DFT results

- Cd$_{4}$BeS$_{5}$ (I-4, No. 82), substitutional P on the S site (next to 4 Cd), 1 of 15 replaced: DSH theoretical widest gap near the Fermi level 1.685 eV, theoretical gap between filled and empty levels 0.679 eV, net spin moment of the cell 1 μB, largest spin moment on one atom 0.273 μB
- NaFeGe2O6 (C2/c), (001) surface, 5.3 Å film: MACE-MPA-0 (machine-learned potential) (remark: not the ground state) surface energy 1.00 J/m2